First-principles data

compound & system & functional & remark & Ga–C nearest-neighbour bond length for charge 0 [Å] & distance of the Ga atom from the lattice site, charge 0 [Å] & Ga–C nearest-neighbour bond length for charge -1 [Å] & distance of the Ga atom from the lattice site, charge -1 [Å] \\
\hline
beta-SiC & Ga$_{Si}$ & DD-RSH-CAM & this charge state isn't settled & 1.98 & 0.04 & 2.01 & 0.00 \\